First-principles data

Within DD-PBE0 on HSE06 geometries, the Ti_{Si} defect in beta-Si3N4 (charge -1, spin 1/2, about Cs symmetry, nucleus: Si with 4 N at 1.67 to 1.74 Å, 3.13 Å from the atom with the most spin) (remark: the isotropic part lacks core polarization) is found to have an isotropic ²⁹Si hyperfine coupling a of -19.3 MHz and an axial ²⁹Si hyperfine coupling b (A∥ = a + 2b) of -1.30 MHz.
Within DD-PBE0 on HSE06 geometries, C_{O}-C_{O} in alpha-quartz SiO2 (space group P3_221) (charge +1, spin 1/2, about C1 symmetry, nucleus: Si with 2 O at 1.57 Å and 2 C at 1.82 to 1.87 Å, 1.87 Å from the atom with the most spin) (remark: this charge is never the stable one; the isotropic part lacks core polarization) is found to have an isotropic ²⁹Si hyperfine coupling a of 23.6 MHz and an axial ²⁹Si hyperfine coupling b (A∥ = a + 2b) of -36.3 MHz.